According to GGA-PBEsol, Co3Si (space group P63/mmc) has an atomic volume of 10.1 A^3/atom.
According to PET-OMat-S (machine-learned potential), TiNbGe2 (space group Cmmm) has an atomic volume of 16.8 A^3/atom.
According to DFT-LDA, a neutral vacant aluminum site (VAl) in GaAlNAs (space group R3m) (28-atom supercell, referenced to the pure elements) (remark: doubtful: it includes the strain energy of another functional's geometry) has an E_f of 0.99 eV.
According to DFT-LDA, a 2D sheet of ScSbSe2Te (space group R3m) (layer count 3) (remark: doubtful) has a work function φ of 3.90 eV.
According to AM05, SnPb3Se4 (space group Pm-3m) has a highest phonon frequency at q = 0 for the cell used in the calculation of 91.87 cm⁻¹.
At the r²SCAN level, the (100) surface of PdAu (space group P4/nmm) (5.7 Å film) shows a calculated bandgap energy of 0.00 eV.
At the GGA-PBEsol level, a (010)-oriented nickel monosilicide surface (space group Pmmn) (slab thickness = 4.9 Å) shows a total density of states (TDOS) at EF of 0.490 states/eV per atom.
At the r²SCAN level, Al3Co (space group Pm-3m) shows a density of electronic states g(E) within roughly 0.2 eV on either side of the Fermi level of 0.319 states/eV per atom and an average Fermi velocity of 5.913 10⁵ m/s.